N vacancy close to the Si3N4/Al0.25Ga0.75N interface for the two polar orientations of Al0.25Ga0.75N, 5.0 Å into amorphous Si3N4 from interface 1 (metal-polar Al0.25Ga0.75N(0001)/Si3N4), site bonded to 3 Si; HSE (remark: one site in one model; the carrier is trapped on other atoms nearby); total spin magnetisation in charge state +2: 1 μ_B; shortest Si-Si distance across the vacancy in charge state +2: 2.26 angstrom; maximum Hirshfeld spin moment on a single atom (N), charge state +2: 0.68 μ_B
gaseous [AlMe2(OiPr)]2, name: isopropoxodimethylaluminium dimer; G0W0@ωB97X-D3(BJ)//ωB97X-D3(BJ) (remark: not checked against measurements); binding energy of occupied level 20, counted from the highest, with levels of like energy grouped: 20.3 eV; binding energy of occupied level 21, counted from the highest, with levels of like energy grouped: 21.4 eV; binding energy of occupied level 22, counted from the highest, with levels of like energy grouped: 22.9 eV; binding energy of occupied level 23, counted from the highest, with levels of like energy grouped: 25.0 eV; binding energy of occupied level 24, counted from the highest, with levels of like energy grouped: 30.9 eV; binding energy of occupied level 25, counted from the highest, with levels of like energy grouped: 31.5 eV
GaN (P63mc), recoiling Ga atom, wurtzite structure, bonded to 4 N, 192-atom cell at 0 K, kicked along [0.91 -0.22 -0.69 -1], 48° from pointing at a bonded neighbour, on a line that passes 0.9 Å from the N atom 4.5 Å ahead; r2SCAN molecular dynamics; highest kinetic energy reached by any atom except the primary knock-on atom after a recoil of 11.9 eV: 1.3 eV; highest kinetic energy reached by any atom except the primary knock-on atom after a recoil of 14.3 eV: 1.7 eV; highest kinetic energy reached by any atom except the primary knock-on atom after a recoil of 17.2 eV: 1.9 eV; highest kinetic energy reached by any atom except the primary knock-on atom after a recoil of 20.6 eV: 2.1 eV; highest kinetic energy reached by any atom except the primary knock-on atom after a recoil of 24.8 eV: 2.9 eV; highest kinetic energy reached by any atom except the primary knock-on atom after a recoil of 27.1 eV: 3.8 eV
the aqueous equilibrium [WO(C6H4O2)(C6H5O2)(OH)] ⇌ [WO(C6H4O2)2(OH)]⁻ + H⁺, ligand, in any protonation state: catecholate; r2SCAN-D4/SMD//B3LYP-D4 with no outer waters and a literature proton hydration energy (remark: the same calculation in ωB97M-V/SMD missed its lab check; the method's mean absolute error on like measurements is 4.0 log units); pKa value at 25 °C: -2.2
interstitial B at the tetragonal MoSi2(110)/Ru(0001) coincidence interface, 1 solute per 1.24 nm², 7:19 surface unit cell match, twist angle 4.2°, Ru strain 1.6% and 1.3%; r²SCAN (remark: not checked against measurements; an idealized interface, with no sites tried inside the Ru; the conductor would break within itself first); free-surface segregation energy from an interstitial site in bulk MoSi2 (negative if bound), solute on the MoSi2 fracture surface: -1.52 eV
Rh (Fm-3m), (650) face, miscut from (110), without reconstruction; LDA on rescaled PBEsol geometries (remark: not checked against measurements); work function Φ: 4.95 eV [experimental value: Rh (Fm-3m): work function = 4.98 eV (thermionic emission)]
bilayer of α-In2Se3-type In2Te3 (fourfold side down) midway between AbBcA BcCaB and AbBcA CaAbC stacking, anion positions in capital letters, lowest atomic plane first; r2SCAN+rVV10 (remark: not checked against measurements; rough, as the gap is nearly or fully closed; a layer's own planes slip at some shifts, so it may keep its form only by symmetry); stacking energy relative to AbBcA BcCaB: 28.86 meV per unit cell; d_int (distance between the layers' facing atomic planes): 3.480 angstrom; dipole potential step (upper vacuum relative to lower vacuum): -1853.4 mV
Mo_Zn-doped MgZnO2 (Pmc2_1, 3.12% of Zn sites, 6.6×10^20 cm^-3), ordered alloy, periodic array of neutral dopants, at the undoped r2SCAN lattice, site symmetry 1, no spin-orbit coupling; r²SCAN (remark: not checked against measurements; another form is close in energy, and other methods may prefer it); Fermi level referenced to the CBM in the charged, jellium-compensated undoped cell with as many conduction electrons: 0.754 eV
a-InGaZnO (In:Ga:Zn = 2:3:1), O atom (neighbours Ga at 1.90 Å (which has 3 O), In at 2.15 Å (6 O), In at 2.20 Å (5 O); 3.25 Å from the defect) at an O vacancy (charge 0; the missing O was bonded to 2 Ga and 1 Zn; nearest metals Ga at 1.6 Å, Ga at 1.7 Å, Zn at 2.7 Å, Ga at 3.4 Å and Zn at 3.5 Å), broadening of 1 eV, energy axis shifted so the ZnO peak matches experiment; r2SCAN with half a core hole (remark: not checked against measurements; a learned potential made the glass); O K-edge XAS peak cross-section (1st of 3 peaks): 0.97 Mb; O K-edge absorption cross section at the 2nd of 3 peaks: 1.24 Mb; O K-edge absorption cross section at the 3rd of 3 peaks: 0.49 Mb
C-type Y2O3, v_O–Si_Y pair, charge +2, spin 1/2, on the Y site with 6 O at a mean 2.28 Å, about C1 symmetry, nucleus: O with 4 Y at 2.19 to 2.34 Å, 2.19 Å from the atom with the most spin; r2SCAN on HSE06 geometries; N↑ − N↓ in the atom's Voronoi cell: 0.072 electrons
ZnEt2 adsorbed on a free monolayer of MoSe2, coverage 0.66 × 10¹⁴ cm⁻², molecular state; ωB97M-V//r2SCAN+rVV10 (remark: not checked against measurements); adsorbate binding energy E_b (more negative = stronger binding): -0.59 eV
ruthenium silicide RuSi (Pm-3m), uniaxial deformation normal to the (100) planes, Poisson effect suppressed; r²SCAN (remark: run without spin, though a magnetic state lies lower at the highest stress); volume change at 1.2% tensile strain: 1.2 %; volume change at 3% tensile strain: 3.0 %; volume change at 6% tensile strain: 6.0 %; volume change at 9% tensile strain: 9.0 %
β-ZrF4 (-111) surface, ligand transfer F* + SnCl4 → Cl* + SnFCl3, which hands Cl to a top Zr atom (originally bonded to 6 F), surface unit cell of 1.80 nm²; rev-vdW-DF2//r2SCAN+rVV10 (remark: not checked against measurements); ΔE_ads before reaction (negative if bound): -0.42 eV; E_rxn, isolated reactants to isolated products: 0.62 eV; reaction energy before product desorption, relative to the separated reactants: 0.13 eV; desorption energy of the volatile product: 0.49 eV
vapor-phase ligand metathesis of MoH3Cl2 with AlH3 giving MoH4Cl and AlH2Cl; collision-limit rate theory on PBE0-D3(BJ)//ωB97X-D3(BJ) (remark: not checked against measurements; no saddle was found, and the real rate may be far lower; the pair may lose H2 instead; one step's saddle wasn't found in DFT; the pair may be trapped as a complex); log10 of the upper-bound bimolecular rate constant in cm³/(molecule·s) at 100 °C (high-pressure limit): -9.4; log10 of the upper-bound bimolecular rate constant in cm³/(molecule·s) at 200 °C (high-pressure limit): -9.3; log10 of the upper-bound bimolecular rate constant in cm³/(molecule·s) at 300 °C (high-pressure limit): -9.3; log10 of the upper-bound bimolecular rate constant in cm³/(molecule·s) at 400 °C (high-pressure limit): -9.3
the reaction AlH(Me-amd)* → AlH* + Me-amd* on Al-terminated NiAl(100), Me-amd: N,N'-dimethylacetamidinate; optB88-vdW//rev-vdW-DF2 (remark: this method puts whole depositions too far uphill); reaction energy relative to isolated adsorbed species, without coadsorbate interactions: -0.24 eV
the reactant complex of the gas-phase protolysis Al(NH2)2Cl + NH3 → Al(NH2)3 + HCl, singlet; ωB97X-D3(BJ); entropy relative to the separated reactants at 298 K and 1 bar: -120.5 J/(mol K); Hirshfeld group charge Q of the atoms originating from the first reactant: -0.32 e